## AgLiTe4Y2 (No. 10)
HSE06 results
calculated E_gap: 1.55 eV

## itsiite (B2Ba2CaO14Si4)
r²SCAN results
average net Bader charge per Ba atom: 1.69 e
average net Bader charge per Ca atom: 1.63 e
average net Bader charge per Si atom: 3.33 e
average net Bader charge per B atom: 2.44 e
average net Bader charge per O atom: -1.66 e

## TaNi2B4 (Immm)
r²SCAN results
N_5d(EF) of Ta in states/(eV·Ta atom): 0.33
N_3d(EF) of Ni in states/(eV·Ni atom): 0.73
N_2p(EF) of B in states/(eV·B atom): 0.18

## B2CaMoO6 (No. 15)
r2SCAN+U results
ΔHf: -2.67 eV atom⁻¹

## Au2Cu5Pd (No. 139)
r²SCAN results
ε1 at 633 nm: -12
ε″(633 nm): 14

## C26H38Ge2N4 (No. 2)
r2SCAN+rVV10 results
electron density-of-states effective mass: 2.4 m0
effective conduction band density of states (300 K): 9.4e+19 cm⁻³
CB1–CB2 separation: 0.03 eV
effective mass of a hole (m*h): 3.0 m0
hole DOS effective mass: 3.0 m0
valence band effective density of states Nv at 300 K: 1.3e+20 cm⁻³

## Ba4OSe3 (No. 25)
r2SCAN+rVV10 results
energy above the hull (EAH): 119 meV/atom
energy of cohesion: 4.87 eV atom⁻¹
D_calc: 5.06 g/cc

## La2ScAlO (P4/mmm)
r²SCAN results
electronic density of states at the Fermi level N(EF): 1.05 per eV per atom